First-principles data

formula, symmetry, case, method, result
Ti3Si5Ge, C2, -2.25% uniaxial strain along [100], DFT-LDA, DOS within ~0.2 eV of EF 0.422 states/eV per atom
CuNi4Pr4As8, No. 38, -, DFT (PBE), formation energy per atom -0.8 eV atom⁻¹
Pd2MgCaSi2, No. 164, -, HSE06 hybrid DFT, DOS within ~0.2 eV of EF 0.316 states/eV per atom
AlGa6Hg, No. 123, pressure: 10 GPa, M06-SX, calculated energy band gap 0.0 eV
SiO2, No. 14, -, r2SCAN meta-GGA, lowest ω_opt(Γ) (< 0 if imaginary) 24.45 1/cm
Pt2Co5Ni3, P3m1, -, r2SCAN meta-GGA, mass density 12.01 g/cm3; mean distance to the closest neighbouring atom 2.473 Å; lattice parameter a 2.589 Å; length of lattice vector c 20.50 Å; mean distance between the platinum site and the 12 closest atoms 2.630 Å
Ag2Rb5KBr4, No. 12, -, r2SCAN meta-GGA, V/N 42 Å³/atom
Ni2CoFe, No. 25, shear strain of +0.75% between the [001] and [100] directions, DFT (PBEsol), total magnetic moment per atom 1.4 μ_B/atom